Calculated properties

HSE06 ΔSCF on r2SCAN geometries run on zinc-blende InP (F-43m), Be on In's site next to S on P's site, charge 0, atom: In with 3 P at 2.54 to 2.56 Å and 1 S at 2.64 Å, 2.6 Å from the defect (remark: such values missed their lab check, which had only other elements; one k-point can split like atoms by about 0.3 eV) finished: ΔBE(In 3d) vs. defect-free bulk = 0.35 eV
LAK ΔSCF on r2SCAN geometries run on amorphous In-Ga-Zn oxide (In:Ga:Zn = 3:1:1), In atom (with a share of the trapped electrons; neighbours O at 2.23, 2.25, 2.28, 2.28 and 2.39 Å; nearest metal Ga at 2.65 Å; 2.62 Å from the defect) at interstitial H (charge -1; as a hydroxyl; nearest metals Ga at 2.4 Å, In at 2.5 Å, In at 2.6 Å, Ga at 2.9 Å and In at 3.1 Å) (remark: not checked against measurements; a learned potential made the glass; it may ionize in a larger cell; metals trap two of the electrons, and in HSE06 such forms are almost never as stable as charge +1; includes a lasting rearrangement of the glass; without the cell's charged background, about 0.2 eV higher per unit of positive charge) finished: XPS chemical shift ΔEb of the In 3d level relative to its mean in the defect-free film = -0.42 eV
HSE06 ΔSCF run on bilayer of a-Al2O3 on top of a-InGaZnO4, In atom (bonded to 5 O at 2.08 to 2.26 Å; 5.6 Å from the defect's centre; 1.1 Å into the amorphous InGaZnO4 from the interface) at an O vacancy with added H (charge +3; 0.4 Å into the amorphous InGaZnO4 from the interface) in a stack (remark: atoms' shifts narrowly missed their lab check; one small model of the interface; includes a wider rearrangement of the stack; an unsure alignment; atoms move off their sites; the passivant doesn't stay bonded at the defect) finished: In 3d core-level shift relative to the same atom in the defect-free structure = 0.82 eV
HSE06 ΔSCF on r2SCAN geometries run on non-crystalline In-Zn oxide of metal composition In:Zn = 5:1, In atom (with a share of the trapped electrons; neighbours O at 2.10, 2.19 and 2.26 Å; nearest metal In at 3.26 Å; 1.86 Å from the defect) at an O vacancy (charge 0; the missing O was bonded to 4 In; nearest metals In at 1.9 Å, In at 2.3 Å, In at 2.5 Å, In at 2.7 Å and Zn at 3.1 Å) (remark: not checked against measurements; a learned potential made the glass; it may ionize in a larger cell) finished: XPS chemical shift ΔEb of the In 3d level relative to its mean in the defect-free film = -0.67 eV
r2SCAN ΔSCF on HSE06 geometries run on bilayer of a-Al2O3 on top of a-InGaZn4O7, In atom (bonded to 6 O at 2.15 to 2.41 Å; bonded to the added O; 0.6 Å into the amorphous InGaZn4O7 from the interface) at interstitial O (charge 0; 2.5 Å into the amorphous InGaZn4O7 from the interface) in a stack (remark: atoms' shifts narrowly missed their lab check; one small model of the interface; includes a wider rearrangement of the stack; atoms move off their sites) finished: In 3d core-level shift relative to the same atom in the defect-free structure = -0.08 eV
HSE06 ΔSCF on r2SCAN geometries run on amorphous form of In2O3, In atom (with a share of the trapped electrons; neighbours O at 2.12, 2.13, 2.24 and 2.57 Å; nearest metal In at 2.86 Å; 1.87 Å from the defect) at an O vacancy (charge 0; the missing O was bonded to 4 In; nearest metals In at 1.9 Å, In at 2.1 Å, In at 2.3 Å, In at 2.8 Å and In at 3.9 Å) (remark: not checked against measurements; a learned potential made the glass; the structure isn't a minimum in HSE06; it may ionize in a larger cell) finished: XPS chemical shift ΔEb of the In 3d level relative to its mean in the defect-free film = -0.36 eV
HSE06 ΔSCF on r2SCAN geometries run on amorphous oxide with a metal composition of In:Ga:Zn = 2:1:1, metal with a share of the trapped electrons at interstitial H (charge -1; with two electrons trapped on metals) (remark: not checked against measurements; a learned potential made the glass; without the cell's charged background, about 0.2 eV higher per unit of positive charge; most sites may ionize in a larger cell; some sites aren't minima in HSE06; most sites include a lasting rearrangement of the glass; most sites are probably less stable than at charge +1) finished: ΔEB(In 3d) relative to the In average in the defect-free film (mean of 45 sites where the atom is In) = -0.46 eV, ΔEB(In 3d) relative to the In average in the defect-free film (minimum of 45 In sites) = -1.13 eV, In 3d core-level shift (CLS) from the mean In 3d BE of the defect-free film, maximum across the 45 sites that are In = 0.18 eV, In 3d BE shift vs. the defect-free film's In mean (average of the 10 sites with 3 O as bonded neighbors) = -0.33 eV, In 3d BE shift vs. the defect-free film's In mean (average of the 24 sites with 4 O as bonded neighbors) = -0.45 eV, In 3d BE shift vs. the defect-free film's In mean (average of the 11 sites with 5 O as bonded neighbors) = -0.58 eV
HSE06 ΔSCF on r2SCAN geometries run on non-crystalline In-Ga oxide of metal composition In:Ga = 1:2, In atom (with a share of the trapped electrons; neighbours O at 2.08, 2.23, 2.41 and 2.45 Å; nearest metal Ga at 2.70 Å; 1.87 Å from the defect) at an O vacancy (charge 0; the missing O was bonded to 1 In and 2 Ga; nearest metals Ga at 1.5 Å, In at 1.9 Å, Ga at 2.4 Å, In at 3.2 Å and Ga at 3.6 Å) (remark: not checked against measurements; a learned potential made the glass) finished: XPS chemical shift ΔEb of the In 3d level relative to its mean in the defect-free film = -0.10 eV
r2SCAN ΔSCF run on non-crystalline In-Ga oxide of metal composition In:Ga = 3:1, In atom (with a share of the trapped electrons; neighbours O at 2.12, 2.18, 2.18, 2.30 and 2.45 Å; nearest metal Ga at 3.12 Å; 2.07 Å from the defect) at an O vacancy (charge 0; the missing O was bonded to 2 In and 1 Ga; nearest metals In at 1.9 Å, In at 2.1 Å, Ga at 2.1 Å, In at 3.4 Å and In at 3.5 Å) (remark: not checked against measurements; a learned potential made the glass; it may ionize in a larger cell) finished: XPS chemical shift ΔEb of the In 3d level relative to its mean in the defect-free film = -0.26 eV
r2SCAN ΔSCF run on amorphous In-Ga-Zn oxide (In:Ga:Zn = 2:3:1), In atom (with a share of the trapped electrons; neighbours O at 2.14, 2.15, 2.19 and 2.23 Å; nearest metal In at 2.92 Å; 2.05 Å from the defect) at an O vacancy holding one H (charge -1; as H on metal; the missing O was bonded to 2 In and 2 Ga; nearest metals In at 1.6 Å, In at 2.1 Å, Ga at 2.2 Å, Ga at 2.3 Å and Zn at 3.4 Å) (remark: not checked against measurements; a learned potential made the glass; metals trap two of the electrons, and in HSE06 such forms are almost never as stable as charge +1; without the cell's charged background, about 0.2 eV higher per unit of positive charge) finished: XPS chemical shift ΔEb of the In 3d level relative to its mean in the defect-free film = -0.71 eV
r2SCAN ΔSCF run on amorphous InGaZnO4 generated with a cooling rate of 3 K/ps, random atom, pristine structure (remark: not checked against measurements; a learned potential made the glass) finished: mean shift in In 3d core-electron binding energy (ΔCEBE) across 16 sites, measured from the indium average in the defect-free film = -0.08 eV, lowest of 16 site-resolved indium 3d binding-energy shifts, with the indium mean in the defect-free film taken as zero = -0.62 eV, In 3d chemical shift with respect to the average In 3d binding energy in the defect-free film, highest of 16 sites = 0.37 eV, In 3d binding energy shift scatter (1σ, 16 sites) = 0.28 eV, In 3d BE shift vs. the defect-free film's In mean (average of the 8 sites with 5 O as bonded neighbors) = 0.06 eV, In 3d BE shift vs. the defect-free film's In mean (average of the 8 sites with 6 O as bonded neighbors) = -0.21 eV
LAK ΔSCF on r2SCAN geometries run on non-crystalline In-Zn oxide of metal composition In:Zn = 1:1, In atom (neighbours O at 2.06, 2.07, 2.16, 2.23 and 2.31 Å; nearest metal Zn at 3.20 Å; 3.67 Å from the defect) at an O vacancy (charge +2; the missing O was bonded to 2 In and 2 Zn; nearest metals Zn at 2.1 Å, Zn at 2.2 Å, In at 2.3 Å, In at 2.8 Å and In at 3.3 Å) (remark: not checked against measurements; a learned potential made the glass; without the cell's charged background, about 0.2 eV higher per unit of positive charge) finished: XPS chemical shift ΔEb of the In 3d level relative to its mean in the defect-free film = 0.60 eV
r2SCAN ΔSCF run on amorphous oxide with a metal composition of In:Ga:Zn = 5:1:6, In atom (with a share of the trapped electrons; neighbours O at 2.08, 2.11 and 2.18 Å; nearest metal In at 2.96 Å; 1.5 Å from the defect) at an O vacancy (charge 0; the missing O was bonded to 3 In; nearest metals In at 1.5 Å, In at 2.2 Å, In at 2.6 Å, In at 3.5 Å and Zn at 3.5 Å) (remark: not checked against measurements; a learned potential made the glass; includes a lasting rearrangement of the glass) finished: XPS chemical shift ΔEb of the In 3d level relative to its mean in the defect-free film = -0.21 eV
LAK ΔSCF on r2SCAN geometries run on non-crystalline In-Zn oxide of metal composition In:Zn = 1:2, In atom (with a share of the trapped electrons; neighbours O at 2.09, 2.09, 2.10 and 2.20 Å; nearest metal In at 2.79 Å; 5.31 Å from the defect) at interstitial H (charge -1; as a hydroxyl; nearest metals Zn at 2.3 Å, Zn at 2.4 Å, In at 2.8 Å, Zn at 3.0 Å and In at 3.0 Å) (remark: not checked against measurements; a learned potential made the glass; it may ionize in a larger cell; metals trap two of the electrons, and in HSE06 such forms are almost never as stable as charge +1; without the cell's charged background, about 0.2 eV higher per unit of positive charge) finished: XPS chemical shift ΔEb of the In 3d level relative to its mean in the defect-free film = -0.33 eV
r2SCAN ΔSCF run on amorphous oxide with a metal composition of In:Ga:Zn = 1:2:1, In atom (neighbours O at 2.03, 2.05, 2.07 and 2.07 Å; nearest metal Zn at 3.27 Å; 2.26 Å from the defect) at an O vacancy (charge +2; the missing O was bonded to 2 In, 1 Ga and 1 Zn; nearest metals Ga at 2.1 Å, In at 2.3 Å, Zn at 2.6 Å, In at 3.1 Å and Zn at 3.3 Å) (remark: not checked against measurements; a learned potential made the glass; without the cell's charged background, about 0.2 eV higher per unit of positive charge) finished: XPS chemical shift ΔEb of the In 3d level relative to its mean in the defect-free film = 0.57 eV
HSE06 ΔSCF on r2SCAN geometries run on non-crystalline In-Ga oxide of metal composition In:Ga = 1:1, In atom (with a share of the trapped electrons; neighbours O at 2.04, 2.17, 2.22 and 2.44 Å; nearest metal Ga at 2.79 Å; 1.78 Å from the defect) at an O vacancy with one H 4.3 Å away (charge -1; as H on metal; the missing O was bonded to 1 In and 2 Ga; the metals nearest to the vacant site are Ga at 1.6 Å, Ga at 1.7 Å, In at 1.8 Å, Ga at 2.7 Å and Ga at 4.2 Å) (remark: not checked against measurements; a learned potential made the glass; metals trap two of the electrons, and in HSE06 such forms are almost never as stable as charge +1; without the cell's charged background, about 0.2 eV higher per unit of positive charge) finished: XPS chemical shift ΔEb of the In 3d level relative to its mean in the defect-free film = -0.56 eV
r2SCAN ΔSCF run on amorphous oxide with a metal composition of In:Ga:Zn = 2:1:3, random atom, pristine structure (remark: not checked against measurements; a learned potential made the glass) finished: mean shift in In 3d core-electron binding energy (ΔCEBE) across 14 sites, measured from the indium average in the defect-free film = -0.05 eV, lowest of 14 site-resolved indium 3d binding-energy shifts, with the indium mean in the defect-free film taken as zero = -0.70 eV, In 3d chemical shift with respect to the average In 3d binding energy in the defect-free film, highest of 14 sites = 0.31 eV, In 3d binding energy shift scatter (1σ, 14 sites) = 0.29 eV, In 3d BE shift vs. the defect-free film's In mean (average of the 4 sites with 5 O as bonded neighbors) = 0.08 eV, In 3d BE shift vs. the defect-free film's In mean (average of the 9 sites with 6 O as bonded neighbors) = -0.09 eV
LAK ΔSCF on r2SCAN geometries run on amorphous oxide with a metal composition of In:Ga:Zn = 3:2:1, In atom (neighbours O at 2.12, 2.14, 2.16, 2.18, 2.19 and 2.19 Å; nearest metal Ga at 2.95 Å), pristine structure from quench run 3 (remark: not checked against measurements; a learned potential made the glass) finished: XPS chemical shift ΔEb of the In 3d level relative to its mean in the defect-free film = -0.53 eV
r2SCAN ΔSCF run on non-crystalline In-Ga oxide of metal composition In:Ga = 1:5, In atom (neighbours O at 2.07, 2.10, 2.12, 2.20, 2.39 and 2.44 Å; nearest metal Ga at 2.98 Å), pristine structure from quench run 5 (remark: not checked against measurements; a learned potential made the glass) finished: XPS chemical shift ΔEb of the In 3d level relative to its mean in the defect-free film = 0.06 eV
HSE06 ΔSCF on r2SCAN geometries run on amorphous oxide with a metal composition of In:Ga:Zn = 1:3:2, In atom (neighbours O at 2.09, 2.09, 2.14, 2.18 and 2.21 Å; nearest metal Ga at 3.25 Å; 2.48 Å from the defect) at interstitial H (charge +1; as a hydroxyl; nearest metals Zn at 2.4 Å, In at 2.5 Å, Zn at 2.6 Å, Ga at 2.8 Å and Zn at 3.5 Å) (remark: not checked against measurements; a learned potential made the glass; without the cell's charged background, about 0.2 eV higher per unit of positive charge) finished: XPS chemical shift ΔEb of the In 3d level relative to its mean in the defect-free film = 0.40 eV
r2SCAN ΔSCF run on non-crystalline In-Ga oxide of metal composition In:Ga = 2:1, In atom (with a share of the trapped electrons; neighbours O at 2.15, 2.28, 2.38 and 2.41 Å; nearest metal In at 3.02 Å; 3.02 Å from the defect) at interstitial H (charge -1; as a hydroxyl; nearest metals In at 2.8 Å, In at 2.8 Å, In at 3.0 Å, In at 3.0 Å and In at 3.2 Å) (remark: not checked against measurements; a learned potential made the glass; metals trap two of the electrons, and in HSE06 such forms are almost never as stable as charge +1; includes a lasting rearrangement of the glass; without the cell's charged background, about 0.2 eV higher per unit of positive charge) finished: XPS chemical shift ΔEb of the In 3d level relative to its mean in the defect-free film = -0.38 eV
PBEsol ΔSCF on HSE06 geometries run on bilayer of a-SiO2 on top of a-InGaZnO4, In atom (bonded to 4 O at 2.12 to 2.16 Å and 1 S at 2.48 Å; bonded to the added S; 0.8 Å into the amorphous InGaZnO4 from the interface) at an O vacancy with added S (charge 0; 1.5 Å into the amorphous InGaZnO4 from the interface) in a stack (remark: atoms' shifts narrowly missed their lab check; one small model of the interface) finished: ΔEB(In 3d) referenced to the average line position inside the a-InGaZnO4 layer without the defect = 0.93 eV, initial-state In 3d CLS vs. the mean line of the defect-free a-InGaZnO4 interior = 0.95 eV, final-state relaxation component of the indium 3d photoemission shift from the average line inside the amorphous InGaZnO4 before the defect is introduced = -0.02 eV
HSE06 ΔSCF on r2SCAN geometries run on amorphous In-Ga-Zn oxide (In:Ga:Zn = 4:1:1), In atom (neighbours O at 2.13, 2.16, 2.20, 2.25 and 2.28 Å; H at 1.78 Å; nearest metal In at 3.21 Å; 1.78 Å from the defect) at an O vacancy holding two H (charge 0; as two H on metals; the missing O was bonded to 3 In; nearest metals In at 2.1 Å, In at 2.2 Å, In at 2.2 Å, In at 3.0 Å and In at 3.4 Å) (remark: not checked against measurements; a learned potential made the glass) finished: XPS chemical shift ΔEb of the In 3d level relative to its mean in the defect-free film = -0.13 eV
r2SCAN ΔSCF run on amorphous oxide with a metal composition of In:Ga:Zn = 1:4:1, In atom (neighbours O at 2.09, 2.15, 2.19, 2.19 and 2.30 Å; H at 1.83 Å; nearest metal Ga at 3.00 Å; 1.83 Å from the defect) at an O vacancy holding two H (charge 0; as two H on metals; the missing O was bonded to 1 In, 1 Ga and 2 Zn; nearest metals Zn at 1.9 Å, Zn at 2.0 Å, In at 2.2 Å, Ga at 2.3 Å and Ga at 3.6 Å) (remark: not checked against measurements; a learned potential made the glass; includes a lasting rearrangement of the glass) finished: XPS chemical shift ΔEb of the In 3d level relative to its mean in the defect-free film = 0.04 eV